DFT results

Calculations on the 90 O atoms in amorphous In-Ga-Zn-O (In:Ga:Zn = 5:1:6) (pristine, quenched model 2) with r2SCAN (remark: not checked against measurements; a learned potential made the glass) yield an initial-state ΔBE(O 1s), avg. of the 3 atoms bonded to 1 Ga + 2 Zn vs. avg. of all O of -0.31 eV, a mean initial-state O 1s BE shift from the all-site mean for the 5 sites with 2 In, 1 Ga and 1 Zn nearest neighbours of 0.25 eV, an initial-state ΔBE(O 1s), avg. of the 5 atoms bonded to 2 In + 1 Zn vs. avg. of all O of -0.39 eV, an initial-state ΔBE(O 1s), avg. of the 20 atoms bonded to 2 In + 2 Zn vs. avg. of all O of 0.03 eV, a mean O 1s core-level binding-energy shift in the initial-state approximation for the 5 sites bonded to 3 In, with respect to the mean of all O sites of -0.33 eV and an initial-state ΔBE(O 1s), avg. of the 11 atoms bonded to 3 In + 1 Zn vs. avg. of all O of 0.16 eV.

Calculations on the 21 non-hydroxyl O atoms (those within 4 Å of the defect) at an O vacancy holding two H (charge +2; as one H on metal and a hydroxyl; the missing O was bonded to 2 In and 1 Zn; nearest metals In at 2.1 Å, In at 2.1 Å, Zn at 2.6 Å, Zn at 3.6 Å and Zn at 3.6 Å) in low-density amorphous InGaZnO4 (5.53 g/cm³) with r2SCAN (remark: not checked against measurements; a learned potential made the glass; without the cell's charged background, about 0.2 eV higher per unit of positive charge) yield a site-averaged initial-state O 1s CLBE shift relative to the same sites without the defect of 0.26 eV.

With r2SCAN, we obtain for the 12 O atoms (those within 4 Å of the defect) at an O vacancy holding one H (charge +1; as H on metal; the missing O was bonded to 3 In and 1 Zn; nearest metals Zn at 2.0 Å, In at 2.2 Å, In at 2.2 Å, In at 2.7 Å and Zn at 3.3 Å) in amorphous oxide of In and Zn in the atomic ratio 1:1 (remark: not checked against measurements; a learned potential made the glass; without the cell's charged background, about 0.2 eV higher per unit of positive charge) a site-averaged initial-state O 1s CLBE shift relative to the same sites without the defect of 0.14 eV.

With r2SCAN, we obtain for the 10 non-hydroxyl O atoms (those within 4 Å of the defect) at interstitial H (charge +1; as a hydroxyl; nearest metals Ga at 2.4 Å, Ga at 2.6 Å, In at 2.8 Å, Zn at 3.1 Å and In at 3.3 Å) in amorphous In-Ga-Zn oxide (In:Ga:Zn = 1:1:2) (remark: not checked against measurements; a learned potential made the glass; without the cell's charged background, about 0.2 eV higher per unit of positive charge) a site-averaged initial-state O 1s CLBE shift relative to the same sites without the defect of 0.14 eV.